DFT results

[vdW-DF2] AsH3/Ta(110), clean surface, coverage 0.81 per nm², reacted: split into As (on Ta) and 3 × H (on Ta), 3 As-H bonds opened: shortest bond from adsorbate As to surface Ta = 2.61 Å